crystal, system, theory, remark, average electrostatic potential at the atoms of layer 2 relative to those of layer 1 (layers numbered from the bottom) [mV], average electrostatic potential at the atoms of layer 3 relative to those of layer 2 (layers numbered from the bottom) [mV], average electrostatic potential at the atoms of layer 4 relative to those of layer 3 (layers numbered from the bottom) [mV], average electrostatic potential at the atoms of layer 5 relative to those of layer 4 (layers numbered from the bottom) [mV]
5-layer stack of BN in Ab Ca Bc Ab Ba stacking, "stacking listed bottom to top, anions in uppercase", optB86b-vdW, not checked against measurements, -117.8, -144.9, -143.7, -25.9
5-layer stack of WS2 in AbA CaC BcB CbC BaB stacking, "stacking listed bottom to top, anions in uppercase", rev-vdW-DF2 with spin-orbit coupling, not checked against measurements, 68.5, 60.1, -0.1, -67.7